Simulation summary

- BaPdBi2 (Cmcm), on the lattice of BaNiBi2: optPBE-vdW density of states within about 0.2 eV of the Fermi level 0.292 states/eV per atom
- Zr₅Ru₄In (P4/mmm, No. 123), [100] axis strained uniaxially by -1.2%: mBEEF (remark: doubtful) density of states within about 0.2 eV of the Fermi level 0.366 states/eV per atom
- BaSrRhGe (R3m), -1% biaxial strain in the (0001) plane: SG4 density of states within about 0.2 eV of the Fermi level 1.061 states/eV per atom, energy relative to the unstrained cell 2.142 meV/atom, mean in-plane stress, positive in tension -0.932 GPa
- FeIr₂Al₄ (I4/mmm, No. 139): WC density of states within about 0.2 eV of the Fermi level 0.289 states/eV per atom
- HfRhGa (P6̄2m, No. 189): r²SCAN+SOC (remark: doubtful) density of states within about 0.2 eV of the Fermi level 0.552 states/eV per atom
- W2TaSe4Te2 (P3m1), on the lattice of W2VSe4Te2: mBEEF density of states within about 0.2 eV of the Fermi level 0.521 states/eV per atom
- BaIrSiO₆ (P312, No. 149), sheared by +2.25% between the [0001] and [112̄0] axes: PBEsol density of states within about 0.2 eV of the Fermi level 0.616 states/eV per atom, spin polarisation near the Fermi level 27.60 %, largest spin moment on one atom 0.660 μB
- Hf2Sn (I4/mcm): HSE06 (remark: doubtful) density of states within about 0.2 eV of the Fermi level 0.209 states/eV per atom
- NbS₂ (P6̄m2, No. 187), 2 GPa: TM density of states within about 0.2 eV of the Fermi level 0.887 states/eV per atom, mean Fermi velocity 2.453 10⁵ m/s
- Ti₆Sc₂N (P3̄m1, No. 164): r²SCAN+SOC (remark: doubtful: the average over energy may be far from the value at the Fermi level itself, and can even change the other way) density of states within about 0.2 eV of the Fermi level 0.952 states/eV per atom
- Rb₄IrS₄ (C2/m, No. 12): optB88-vdW (remark: not the ground state) density of states within about 0.2 eV of the Fermi level 0.446 states/eV per atom, spin polarisation near the Fermi level -81.92 %, largest spin moment on one atom 1.351 μB
- CoNi₂Pd (P4/mmm, No. 123), (001) in-plane biaxial strain of +2%: PBEsol density of states within about 0.2 eV of the Fermi level 1.180 states/eV per atom, mean Fermi velocity 2.885 10⁵ m/s, spin polarisation near the Fermi level -67.60 %, largest spin moment on one atom 1.789 μB, magnetocrystalline anisotropy (positive for an easy axis) -0.040 meV/atom, magnetocrystalline anisotropy per volume (positive for an easy axis) -0.552 MJ/m³
- V₇Ir (Im3̄m, No. 229): BEEF-vdW density of states within about 0.2 eV of the Fermi level 1.252 states/eV per atom, shear modulus (Hill average) 51.70 GPa, Young's modulus (Hill average) 143.4 GPa, elastic constant C11 323.7 GPa, elastic constant C12 154.3 GPa, elastic constant C44 36.74 GPa
- PtPd4Cu3 (Pmmm): vdW-DF-cx density of states within about 0.2 eV of the Fermi level 0.863 states/eV per atom
- Co₂RhAl₄ (R3̄m, No. 166): HSE06 density of states within about 0.2 eV of the Fermi level 0.477 states/eV per atom
- Ba₂CoAu (R3m, No. 160), lattice fixed to that of Ba₂IrAu: LDA density of states within about 0.2 eV of the Fermi level 1.558 states/eV per atom, spin polarisation near the Fermi level -50.08 %, largest spin moment on one atom 1.273 μB
- Hf4BC3 (Pm-3m), +1.6% uniaxial strain along [111]: LDA (VWN) density of states within about 0.2 eV of the Fermi level 0.269 states/eV per atom
- SnPt₂S₂Se₄ (P3m1, No. 156): r²SCAN+D3(BJ) density of states within about 0.2 eV of the Fermi level 0.090 states/eV per atom
- Co3RhNi2 (P3m1): PBEsol density of states within about 0.2 eV of the Fermi level 1.273 states/eV per atom, spin polarisation near the Fermi level -46.15 %, largest spin moment on one atom 1.747 μB
- Sc₃Au₂Al₄ (C2/m, No. 12): PBEsol density of states within about 0.2 eV of the Fermi level 0.690 states/eV per atom
- C₃Ge₃Si₂ (R3m, No. 160): r2SCAN density of states within about 0.2 eV of the Fermi level 0.178 states/eV per atom
- LiRuSe₃ (R3̄, No. 148): r2SCAN density of states within about 0.2 eV of the Fermi level 0.756 states/eV per atom
- NbW2S5Se (P3m1): HSE06 density of states within about 0.2 eV of the Fermi level 0.329 states/eV per atom
- AgZnBi (C2/m), +1.2% biaxial strain in the (010) plane: HISS density of states within about 0.2 eV of the Fermi level 0.214 states/eV per atom, energy relative to the unstrained cell 0.326 meV/atom, mean in-plane stress, positive in tension 0.407 GPa
- ReNi₇ (Fm3̄m, No. 225): MS-PBEl density of states within about 0.2 eV of the Fermi level 1.339 states/eV per atom, spin polarisation near the Fermi level -25.48 %, largest spin moment on one atom 0.923 μB
- Au₂CuSn₄ (R3̄m, No. 166), lattice fixed to that of Au₂AgSn₄: optB88-vdW density of states within about 0.2 eV of the Fermi level 0.429 states/eV per atom
- Ta₄Co₃Ni (Amm2, No. 38): r2SCAN density of states within about 0.2 eV of the Fermi level 0.827 states/eV per atom
- Ag5Cu3 (I4mm): r²SCAN+SOC density of states within about 0.2 eV of the Fermi level 0.249 states/eV per atom
- B2 PdAl (Pm3̄m, No. 221), +1% strain along [111], no Poisson relaxation: r²SCAN+rVV10 density of states within about 0.2 eV of the Fermi level 0.300 states/eV per atom, mean Fermi velocity 10.98 10⁵ m/s, energy relative to the unstrained cell 1.282 meV/atom, uniaxial stress, positive in tension 2.967 GPa
- Fe₂CoNi₃ (P2/m, No. 10): optB88-vdW+SOC density of states within about 0.2 eV of the Fermi level 0.803 states/eV per atom, largest spin moment on one atom 2.613 μB, largest orbital moment on one atom, in size 0.076 μB
- InB₃NP₃ (Pm, No. 6), lattice fixed to that of GaB₃NP₃: PBEsol density of states within about 0.2 eV of the Fermi level 0.182 states/eV per atom
- Rb₃RhO₄ (I4/mmm, No. 139), -3% strain along [100], no Poisson relaxation: PBEsol density of states within about 0.2 eV of the Fermi level 0.525 states/eV per atom, spin polarisation near the Fermi level 98.84 %, largest spin moment on one atom 0.903 μB, energy relative to the unstrained cell 5.380 meV/atom, uniaxial stress, positive in tension -2.928 GPa